DFT results

CdMnSe2 (Pm), +3% biaxial strain in the (100) plane by AM05 => total magnetic moment per atom 0.00 Bohr magnetons per atom
SRO (I4/mcm, tetragonal), under uniaxial strain of +2.4% in the [100] direction by SCAN => total magnetic moment per atom 0.02 Bohr magnetons per atom; vs measured: unstrained SrRuO3 (orthorhombic perovskite, Pnma): saturation moment per atom 0.28 μB